{"compound": "adsorbed RhCl(CO)2 on Rh(211) with preadsorbed Cl at 5.6 atoms/nm²", "system": "in-plane cell area 1.07 nm²", "method": "rev-vdW-DF2", "remark": "the layer rearranges into a higher form than its reference, and a lower one may exist", "adsorbate net charge from Bader charge analysis [e]": -0.31, "adsorption-induced work function change [eV]": 0.20, "highest harmonic vibrational frequency of the adsorbate [cm^-1]": 2002}
{"compound": "CH3 adsorbed on (111)-oriented iridium after prior adsorption of 1.9 C₅H₅ groups per nm²", "system": "in-plane cell area 1.61 nm²", "method": "rev-vdW-DF2", "remark": "the layer has a lower arrangement that the search missed", "adsorbate net charge from Bader charge analysis [e]": -0.19, "adsorption-induced work function change [eV]": 0.01, "highest harmonic vibrational frequency of the adsorbate [cm^-1]": 3003}